Computed values

Task: estimate the PBEsol+D3 result for HgZnCd<sub>2</sub>S<sub>4</sub> (space group No. 38) (remark: doubtful: it includes the strain energy of another functional's geometry).
Answer: energy of mixing from HgZn3S4 and HgCd3S4 in the Amm2 structure 12.23 meV/atom